When the orthorhombic IrPdGe2 (100) surface (Pmn21) (10.9 Å film) is calculated with HSE06 (remark: doubtful: it includes the strain energy of another functional's geometry), the E_surf is 1.7 J/m2.
When the (100) surface of Nb2RhCo2 (P4/mbm) (13.5 Å film) is calculated with PBEsol, the E_surf is 3.0 J/m2.
We ran HSE06 on Li_K in monoclinic potassium trivanadate (KV3O8) (P21/m) (1 in 4) and found that its substitution energy E_sub is 0.7 eV.
We ran PBEsol on Ge_C in trigonal Si5C (P-3m1) (1 in 6) and found that its electronic DOS in a window of about ±0.4 eV centered on the Fermi energy is 0.114 states/eV per atom.